[PBEsol] C15 Cr2Nb, under uniaxial strain of +2.4% in the [110] direction: lowest Γ-point phonon frequency excluding acoustic modes (imaginary reported as negative) = 186.9 cm-1
[PBEsol] PdPt2Te6 in R-3: bulk modulus B = 68 GPa